r2SCAN predicts that an O atom (of a hydroxyl; neighbours Ga at 1.87 Å (which has 5 O), In at 2.10 Å (6 O); H at 0.995 Å; 1.0 Å from the defect) at interstitial H (charge +1; as a hydroxyl; nearest metals Ga at 2.3 Å, In at 2.6 Å, Ga at 2.6 Å, Zn at 2.7 Å and Ga at 2.9 Å) in InGaZnO4 in the amorphous state (remark: not checked against measurements; a learned potential made the glass; without the cell's charged background, about 0.2 eV higher per unit of positive charge; with the core hole its sign may differ) has an initial-state O 1s binding-energy shift (relative to its element's mean in the defect-free film) of 0.85 eV and an initial-state O 1s binding-energy shift (relative to the same atom without the defect) of 1.43 eV.